Within PET-OMAD-S (machine-learned potential), orthorhombic Al2 As2 Ga3 P3 (F222) is found to have an average volume per atom of 21.2 Å^3/atom.